{"formula": "low-density a-InGaZnO4 (ρ = 4.75 g/cm³)", "case": "O atom (bonded to 1 In, 1 Ga and 1 Zn at 1.84 to 2.05 Å) (the lower in coupling of 2 such), pristine, quenched model 5", "xc": "LAK on r2SCAN geometries", "remark": "such values missed their lab check; a learned potential made the glass", "quadrupole coupling C_Q of ¹⁷O [MHz]": 4.01}